First-principles data

r2SCAN meta-GGA predicts that apatite-type Ca5V3O12Cl has a formation energy per atom of -3.11 eV atom⁻¹.